Simulation summary

[rev-vdW-DF2] solid In2(C4H10N2O2)(Me)4 (C4H10N2O2 has SMILES CN([O-])CCN(C)[O-]), molecular crystal, space group Pbcn, 4 formula units per primitive cell, hypothetical packing copied from the Ga analogue (remark: the real compound may be bridged, and far less volatile): closest intermolecular In···C contact = 4.08 Å
[rev-vdW-DF2] solid In(C4H10NO)(Me)2 (C4H10NO has SMILES CNCCC[O-]), molecular crystal, space group P21, 2 formula units per primitive cell, hypothetical packing copied from the Ga analogue (remark: the real compound may be bridged, and far less volatile): closest intermolecular In···C contact = 4.18 Å